First-principles data

With MACE-MPA-0 (machine-learned potential), we obtain for NbMo3C2N2 (P3m1) a shear modulus (Hill average) of 150.9 GPa, a Young's modulus (Hill average) of 399.6 GPa, an elastic constant C11 of 572.7 GPa, an elastic constant C12 of 250.4 GPa, an elastic constant C13 of 270.6 GPa and an elastic constant C33 of 695.2 GPa.
Calculations on monoclinic AgCu2Ge (Pm) with SevenNet-l3i5 (machine-learned potential) yield a shear modulus (Hill average) of 17.86 GPa, a Young's modulus (Hill average) of 50.55 GPa, a Poisson's ratio (Hill average) of 0.415, a longitudinal speed of sound in a polycrystal of 3.763 km/s, a transverse speed of sound in a polycrystal of 1.433 km/s and an elastic Debye temperature of 197.7 K.
With GFN1-xTB (tight binding), we obtain for tetragonal Ge3Si (P-4m2) a shear modulus (Hill average) of 36.80 GPa, a Young's modulus (Hill average) of 94.43 GPa, an elastic constant C11 of 127.0 GPa, an elastic constant C12 of 38.28 GPa, an elastic constant C13 of 54.04 GPa and an elastic constant C33 of 106.6 GPa.
With PBE+D3(BJ), we obtain for Be2SbI (P3m1) a shear modulus (Hill average) of 21.43 GPa, a Young's modulus (Hill average) of 51.27 GPa, an elastic constant C11 of 97.37 GPa, an elastic constant C12 of 39.68 GPa and an elastic constant C13 of -0.11 GPa.